Computed values

* GaNi2Zn(110) (space group #225): r2SCAN H2 adsorption energy ΔE_ads in the molecular state from r2SCAN -0.14 eV
* beryl-type Be3O18Sc2Si6: PBEsol magnetic moment 0.00 μB per atom
* Hf4N8NbSc3 (space group #123): LDA average volume per atom 10.9 Å^3/atom
* Cu2HgSiSe3S (space group Cm): HSE06 calculated min. direct gap 1.08 eV